According to r2SCAN, orthorhombic ordered Ba₀.₅Sr₀.₅Ge₂ in Immm, orthorhombic has a L* of 67, an a* (CIELAB colour) of 3, a CIELAB b* of -9 and a chroma in the CIE L*a*b* colour space of 9.
According to r²SCAN+U, SrTi2Nb2O6 in P4/mmm has a bare plasma frequency ωpl of 1.98 eV, an rms band velocity at the Fermi level of 3.68 ×10⁵ m/s, a ρ0λ product of 50.4 ×10⁻¹⁶ Ω m², a smallest intraband plasma frequency of 0.95 eV, a maximum plasma energy ħω_p of 2.33 eV and a resistivity–mean free path product along the best axis of 38.1 ×10⁻¹⁶ Ω m².